rhombohedral NaTlO2(10-14) deposited on orthorhombic Ca2Si(100) was studied in r2SCAN+rVV10 with HSE06 band edges, where its valence-band edge of NaTlO2 above that of Ca2Si equals -2.26 eV and its conduction-band edge of NaTlO2 above that of Ca2Si equals -1.11 eV.

Within r2SCAN+rVV10 with HSE06 band edges, cubic CuBr(100) deposited on spinel ZnCr2O4(100) is found to have a valence-band edge of CuBr above that of ZnCr2O4 of 1.38 eV and a conduction-band edge of CuBr above that of ZnCr2O4 of -0.68 eV.

Within r2SCAN+rVV10 with HSE06 band edges, orthorhombic Sr3P4(010) deposited on tetragonal BaSe3(101) is found to have a valence-band edge of Sr3P4 above that of BaSe3 of 0.95 eV and a conduction-band edge of Sr3P4 above that of BaSe3 of 0.60 eV.

rhombohedral KLaS2(10-11) deposited on tetragonal ZnGeP2(110) was studied in r2SCAN+rVV10 with HSE06 band edges, where its valence-band edge of KLaS2 above that of ZnGeP2 equals -1.57 eV and its conduction-band edge of KLaS2 above that of ZnGeP2 equals 0.01 eV.

Within r2SCAN+rVV10 with HSE06 band edges, tetragonal BaS3(001) deposited on cubic BeS(100) is found to have a valence-band edge of BaS3 above that of BeS of 1.07 eV and a conduction-band edge of BaS3 above that of BeS of -0.56 eV.

monoclinic Pb2O3(100) deposited on tetragonal BaSrTi2O6(100) [perovskite (110)] was studied in r2SCAN+rVV10 with HSE06 band edges, where its valence-band edge of Pb2O3 above that of BaSrTi2O6 equals 1.20 eV and its conduction-band edge of Pb2O3 above that of BaSrTi2O6 equals -0.11 eV.

Within r2SCAN+rVV10 with HSE06 band edges, tetragonal Ca2ZnN2(001) deposited on TiO2(112) [I41/amd] is found to have a valence-band edge of Ca2ZnN2 above that of TiO2 of 3.17 eV and a conduction-band edge of Ca2ZnN2 above that of TiO2 of 1.18 eV.

tetragonal AlInP2(100) [zincblende (110)] deposited on tetragonal CdGeAs2(110), fit 2 was studied in r2SCAN+rVV10 with dielectric-dependent hybrid r2SCAN band edges (remark: this method missed its lab check), where its valence-band edge of AlInP2 above that of CdGeAs2 equals -0.76 eV and its conduction-band edge of AlInP2 above that of CdGeAs2 equals 1.15 eV.

Within r2SCAN+rVV10 with HSE06 band edges, rhombohedral Al4C3(0001) deposited on monoclinic ScAl3N4(010) [wurtzite (11-20)] is found to have a valence-band edge of Al4C3 above that of ScAl3N4 of 1.41 eV and a conduction-band edge of Al4C3 above that of ScAl3N4 of -1.48 eV.

Within r2SCAN+rVV10 with HSE06 band edges, Pmn21 Cu2MgSiSe4(010) on Imma SiB3(110) is found to have a valence-band edge of Cu2MgSiSe4 above that of SiB3 of 0.08 eV and a conduction-band edge of Cu2MgSiSe4 above that of SiB3 of 0.01 eV.

Within r2SCAN+rVV10 with HSE06 band edges, columbite CaNb2O6(100) deposited on hexagonal WSe2(0001) is found to have a valence-band edge of CaNb2O6 above that of WSe2 of 0.36 eV and a conduction-band edge of CaNb2O6 above that of WSe2 of 4.23 eV.

Within r2SCAN+rVV10 with HSE06 band edges, orthorhombic PdSe2(001) deposited on tetragonal PrSF(001) (remark: 4f levels left out) is found to have a valence-band edge of PdSe2 above that of PrSF of 1.49 eV.